First-principles data

r²SCAN+rVV10 run on vacancy-compensated Sr-doped Hf0.5Zr0.5O2 in the antipolar Pbca structure, 3.12% Sr on cation sites, 1.56% V_O on O sites, epitaxial constraint: polar phase (001), biaxial strain -1%, orientation of lowest energy for this phase, 1 SQS, Zr16Hf15SrO63 finished: effective coordination number around O = 3.4, mean bond length at O sites = 2.132 Å
r²SCAN+rVV10 run on Y+W co-substituted HfO2 with the tetragonal P42/nmc structure (cation-site fractions: 6.25% Y, 3.12% W), no applied stress, one SQS realization with cell contents Hf29Y2WO64 finished: effective coordination number around O = 3.2, mean bond length at O sites = 2.124 Å
r²SCAN+rVV10 run on sphalerite-type AlN with 2.08% Ca occupancy of the cation sites and 2.08% O occupancy of the anion sites, no applied stress, one SQS realization with cell contents Al47CaN47O finished: effective coordination number around O = 3.5, mean bond length at O sites = 1.910 Å
r²SCAN+rVV10 run on monoclinic (P21/c) Hf0.5Zr0.5O2 with Sc on 6.25% of the cation sites and Cl on 3.12% of the anion sites, stress-free, one quasi-random Hf15Zr15Sc2O62Cl2 cell finished: effective coordination number around O = 3.4, mean bond length at O sites = 2.137 Å, effective coordination number around Cl = 3.3, mean bond length at Cl sites = 2.529 Å
r²SCAN+rVV10 run on antipolar orthorhombic (Pbca) Hf0.5Zr0.5O2 with Zn on 3.12% of the cation sites and compensating vacancies on 1.56% of the O sites, clamped to the polar phase's (001) plane at -2% biaxial strain, in its own lowest orientation, one quasi-random Zr16Hf15ZnO63 cell finished: effective coordination number around O = 3.4, mean bond length at O sites = 2.135 Å
r²SCAN+rVV10 run on Hf0.75Zr0.25O2 in the orthorhombic Pbcn structure with 6.25% Mg on the cation sublattice and 3.12% charge-compensating vacancies on the O sublattice, no applied stress, one SQS realization with cell contents Hf23Zr7Mg2O62 finished: effective coordination number around O = 2.9, mean bond length at O sites = 2.076 Å
r²SCAN+rVV10 run on antipolar orthorhombic (Pbca) Hf0.5Zr0.5O2 with Y on 3.12% of the cation sites and H on 1.56% of the anion sites, stress-free, one quasi-random Zr16Hf15YO63H cell finished: effective coordination number around O = 3.4, mean bond length at O sites = 2.141 Å, effective coordination number around H = 3.0, mean bond length at H sites = 2.156 Å
r²SCAN+rVV10 run on monoclinic (P21/c) Hf0.25Zr0.75O2 with Ga on 6.25% of the cation sites and compensating vacancies on 1.56% of the O sites, stress-free, one quasi-random Zr23Hf7Ga2O63 cell finished: effective coordination number around O = 3.4, mean bond length at O sites = 2.124 Å
r²SCAN+rVV10 run on antipolar orthorhombic (Pbca) Hf0.5Zr0.5O2 with Ti on 12.5% of the cation sites, clamped to the polar phase's (001) plane at +2% biaxial strain, in its own lowest orientation, one quasi-random Hf14Zr14Ti4O64 cell finished: effective coordination number around O = 3.4, mean bond length at O sites = 2.132 Å
r²SCAN+rVV10 run on layered hexagonal (flat-constrained) Al0.75Sc0.25N anion-doped with O on 6.25% of anion sites and charge-compensated by vacancies on 2.08% of cation sites, lattice-matched in plane to wurtzite (0001), biaxially strained by +1%, one SQS supercell (Al35Sc12N45O3) finished: effective coordination number around O = 2.6, mean bond length at O sites = 1.870 Å
r²SCAN+rVV10 run on Ga-substituted polar orthorhombic Hf0.5Zr0.5O2 with Ga on 12.5% of cation sites and 3.12% of the O sites vacant to compensate it, epitaxial constraint: polar phase (111), biaxial strain -2%, orientation of lowest energy for this phase, 1 SQS, Hf14Zr14Ga4O62 (remark: the best-oriented polar phase is strongly distorted) finished: effective coordination number around O = 3.2, mean bond length at O sites = 2.092 Å
r²SCAN+rVV10 run on polar orthorhombic (Pca21) HfO2 with La on 3.12% of the cation sites and V on 3.12% of the cation sites, no applied stress, one SQS realization with cell contents Hf30LaVO64 finished: effective coordination number around O = 3.3, mean bond length at O sites = 2.116 Å